DFT results

PBE+D3(BJ) gives Sn4S5Se3 in P3m1, No. 156 (-1.5% (0001) biaxial strain, out-of-plane dimension fixed) (remark: doubtful: the gap is so narrow that the bands may be inverted) an electron band mass of 0.31 m₀.

r2SCAN+rVV10 predicts that the cadmium zinc oxide CdZnO2 in P3m1, No. 156 has a calculated Eg of 0.37 eV.